Simulation summary

We ran r2SCAN on FeTi2Ge2 (space group P4/mbm) and found that its C11 is 232 GPa, its C12 is 76.5 GPa, its C13 is 109 GPa, its C33 is 214 GPa, its C44 is 117 GPa and its C66 is 101 GPa.
When Fe2Er2Si2C (space group C2/m) is calculated with r2SCAN, the C11 is 184 GPa, the C12 is 93.0 GPa, the C13 is 54.4 GPa, the C22 is 246 GPa, the C23 is 46.7 GPa and the C33 is 206 GPa.
We ran r2SCAN+rVV10 on C4H5CdN2O4P (space group P21/c) and found that its C46 is 0.1 GPa.
When Bi6PtPd2 (space group P-31m) is calculated with r2SCAN+rVV10, the C11 is 118 GPa, the C12 is 71.3 GPa, the C13 is 73.1 GPa, the C33 is 85.9 GPa, the C44 is 43.5 GPa and the C15 is 9.0 GPa.
When In2Zn4Y3 (space group C2/m) is calculated with r2SCAN, the C44 is 59.0 GPa, the C55 is 35.8 GPa, the C66 is 54.3 GPa, the C15 is -16.9 GPa, the C25 is 5.0 GPa and the C35 is -14.3 GPa.
When CaCoP2O7 (space group P-1) is calculated with r2SCAN+U, the C24 is 1.6 GPa, the C25 is 6.4 GPa, the C26 is -17.6 GPa, the C34 is 2.7 GPa, the C35 is -5.5 GPa and the C36 is 1.0 GPa.
We ran r2SCAN+rVV10 on Sr5P8 (space group C2/m) and found that its C46 is 11.8 GPa.
We ran r2SCAN+rVV10 on PdTa2Se4S2 (space group C2/m) and found that its C46 is -2.5 GPa.